{"formula": "Al4CuPt", "sg": "R-3m", "case": "(11-20) facet, 8.2 Å thick film", "xc": "GGA-PBEsol", "work function [eV]": 4.52}
{"formula": "ThAl2", "sg": "P6/mmm", "case": "(11-20) surface, 6.6 Å film", "xc": "BLYP", "work function [eV]": 3.68}
{"formula": "BeFeNiSi", "sg": "F-43m", "case": "(110) surface, 5.7 Å film", "xc": "GGA-PBEsol", "remark": "doubtful", "work function [eV]": 5.09}
{"formula": "Al4Ni3", "sg": "C2/m", "case": "(001) facet, 4.6 Å thick film", "xc": "GGA-PBEsol", "work function [eV]": 4.50}
{"formula": "rock-salt TiN", "case": "(110) facet, 7.5 Å thick film", "xc": "WC", "work function [eV]": 2.90, "lab value": "TiN (Fm-3m): work function = 3.74 eV (approximate value)"}
{"formula": "AgO", "sg": "P42/mmc", "case": "(101) facet, 5.6 Å thick film", "xc": "r2SCAN+D3(BJ)", "work function [eV]": 5.78}
{"formula": "WGe2", "sg": "I4/mmm", "case": "(100) facet, 8.3 Å thick film", "xc": "r²SCAN", "work function [eV]": 4.85}
{"formula": "Ti9Se2", "sg": "Pbam", "case": "(010) facet, 23.0 Å thick film", "xc": "GGA-PBEsol", "work function [eV]": 3.92}
{"formula": "FeMgClBr3", "case": "atomically thin sheet", "xc": "GGA-PBEsol", "work function [eV]": 5.19}
{"formula": "hcp Cu", "case": "(11-20) facet, 3.8 Å thick film", "xc": "GGA-PBEsol", "work function [eV]": 4.24, "lab value": "Cu (Fm-3m): work function = 4.5 eV (approximate)"}
{"formula": "HfSeTe", "sg": "P3m1", "case": "sheet, 1 layer", "xc": "MS2", "work function [eV]": 4.86}
{"formula": "MoGeSi", "sg": "I4mm", "case": "(110) surface, 11.6 Å film", "xc": "GGA-PBE", "work function [eV]": 4.19}